| crystal | symmetry | theory | remark | bulk over shear modulus | longitudinal sound speed [km/s] | transverse sound speed [km/s] | mean sound speed [km/s] | Debye temperature [K] | minimum lattice thermal conductivity [W/(m K)] |
|---|---|---|---|---|---|---|---|---|---|
| Ta$_{6}$Ru$_{5}$Rh | C2/m, No. 12 | r2SCAN | metallic, and in good metals electrons carry most of the heat | 2.76 | 5.15 | 2.55 | 2.86 | 339 | 0.91 |
| Pt$_{2}$NiGe | Fmmm, No. 69 | r2SCAN | metallic, and in good metals electrons carry most of the heat | 3.44 | 4.36 | 1.99 | 2.25 | 278 | 0.80 |